First-principles data

[r2SCAN+rVV10 with HSE06 band edges] MoO3(100)/CuAlTe2(001) junction: valence offset (film less substrate) = -2.14 eV, conduction offset (film less substrate) = -1.05 eV
[HSE06 + SOC] GeSn (Sn content 6.25%)/SiGe (Ge content 37.5%) heterojunction (substrate: Si0.3125Ge0.6875(001)): electron barrier from the first layer into the second = -0.348 eV, hole barrier from the first layer into the second = 0.641 eV, calculated first layer's gap = 0.512 eV, calculated second layer's gap = 0.805 eV